{"compound": "Si0.5Ge0.5(100)-(2×1), with one H on each dimer atom", "system": "surface Ge atom (bonded to H and 2 Ge, and to C of the adsorbate; 0.1 Å above the adsorbate-free surface's top heavy atom) beside reacted hexafluorobutadiene (inserted into a surface Ge-Si bond), coverage 0.82 per nm²", "method": "r2SCAN+rVV10", "remark": "one random arrangement of the alloy; other products may be lower", "bond length Ge-H [Å]": 1.54, "shortest bond length Ge-Ge [Å]": 2.42, "longest bond length Ge-Ge [Å]": 2.45, "bond length Ge-C (to the adsorbate) [Å]": 2.04}
{"compound": "amorphous In-Ga-Zn oxide (In:Ga:Zn = 2:1:2)", "system": "O atom (bonded to 2 In, 1 Ga and 1 Zn; 2.44 Å from the defect) at an O vacancy (charge 0; the missing O was bonded to 2 Ga and 1 Zn; nearest metals Ga at 1.4 Å, Ga at 1.7 Å, Zn at 2.0 Å, Zn at 3.0 Å and In at 3.2 Å)", "method": "DFT-r2SCAN", "remark": "not checked against measurements; a learned potential made the glass; with the core hole its sign may differ", "initial-state O 1s binding-energy shift (relative to its element's mean in the defect-free film) [eV]": 0.05, "initial-state O 1s binding-energy shift (relative to the same atom without the defect) [eV]": 0.04}
{"compound": "free-standing monolayer 1T-SnSe2", "method": "dielectric-dependent range-separated hybrid r2SCAN", "theoretical band gap [eV]": 2.36}
{"compound": "ferroelectric lithium metatantalate", "system": "Mg_Ta defect, atoms exchanged with reservoirs of the pure elements", "method": "r2SCAN with HSE06 band edges", "remark": "not checked against measurements", "formation energy with Fermi level in mid gap [eV]": 4.90, "most stable charge with Fermi level in mid gap [e]": -3}
{"compound": "alpha-aluminium oxide", "system": "Vac_O–N_O, charge +3, atom: O with 1 N at 1.56 Å and 2 Al at 1.88 Å, 1.6 Å from the defect", "method": "PBEsol ΔSCF on r2SCAN geometries", "remark": "such values missed their lab check", "core-level O 1s binding-energy shift (relative to the perfect crystal) [eV]": 2.16}
{"compound": "reaction RuO(Cp)* → Ru(Cp)* + O* on Ru(10-15)", "method": "optB88-vdW//rev-vdW-DF2", "remark": "the same calculation in rev-vdW-DF2 missed its lab check", "activation barrier from the adsorbed reactant [eV]": 0.12}
{"compound": "TiN (titanium mononitride)", "space_group": "Fm3̄m", "system": "Au_Ti defect", "method": "DFT-r2SCAN", "remark": "not checked against measurements", "solution energy (against bulk Au and bulk Ti) [eV]": 8.46}
{"compound": "amorphous HfO2 with 6.7 OH per nm²", "system": "imidazole adsorbed, 1.19 nm² cell, gas at 10 Pa", "method": "transition-state theory on rev-vdW-DF2//r2SCAN+rVV10", "remark": "not checked against measurements; one patch of a glass that a learned potential made", "log10 of the equilibrium fractional coverage by the intact molecule, ignoring reactions (250 °C)": -1.5}